Formula; Symmetry; Case; Theory; net magnetization [μB/atom]
Mn2Au3; I4/mmm; +3% (001) biaxial strain; DFT (LDA); 1.6
HfMn2Sb2; I4/mmm; -; DFT-r2SCAN; 1.4